{"formula": "MgCd2S3", "sg": "P-3m1", "xc": "DFT-LDA", "volume [Å³/atom]": 18.8}
{"formula": "Au3Pd", "sg": "P6_3/mmc", "case": "lattice fixed to that of Au3Cu", "xc": "GGA-PBEsol", "resistivity from phonons at 300 K (in the basal plane) [μΩ cm]": 2.195, "resistivity from phonons at 300 K (along c) [μΩ cm]": 2.676, "electron-phonon coupling constant λ": 0.105, "electrons' mean free path at 300 K [nm]": 43.72}
{"formula": "Bi4Se3O4", "sg": "Amm2", "xc": "r2SCAN+D3(BJ)", "calculated band gap [eV]": 0.91}
{"formula": "ordered Cs2Si0.5Ge0.5S3", "sg": "Cm", "xc": "DFT-LDA", "hole mass (harmonic mean over directions) [m_e]": 1.463, "energy of mixing from Cs2SiS3 and Cs2GeS3 in the C2/m structure [meV/atom]": 0.673}
{"formula": "ordered Sn0.25Ge0.75S0.25Se0.75", "sg": "R3m", "xc": "MS0", "volume [Å³/atom]": 23.0}
{"formula": "TeS2", "sg": "C2", "xc": "r2SCAN+D3(BJ)", "volume [Å³/atom]": 27.1}
{"formula": "PbGe", "sg": "Cm", "case": "P = 3 GPa", "xc": "GGA-PBEsol", "volume [Å³/atom]": 29.4}
{"formula": "K2RbIrH6", "sg": "Fm-3m", "xc": "DFT-LDA", "volume [Å³/atom]": 14.3}
{"formula": "AlGaSSe2", "sg": "Cc", "xc": "GGA-PBEsol", "calculated band gap [eV]": 1.94}
{"formula": "Ta2W4Mo", "sg": "R-3m", "case": "+1.6% [0001] uniaxial strain", "xc": "GGA-PBEsol", "lowest optical phonon at the zone centre (negative if imaginary) [cm⁻¹]": 130.3}
{"formula": "ordered Cd0.5Mg0.5S0.75Se0.25", "sg": "Pmm2", "xc": "PET-OMat-S (machine-learned potential)", "volume [Å³/atom]": 25.5}
{"formula": "BaSrBiBr", "sg": "R-3m", "xc": "r2SCAN+D4", "remark": "doubtful", "hole mass (harmonic mean over directions) [m_e]": 2.861}